Compound, Space group, Theory, Theoretical energy gap [eV]
orthorhombic MoNi14Rh, #38, r²SCAN, 0.0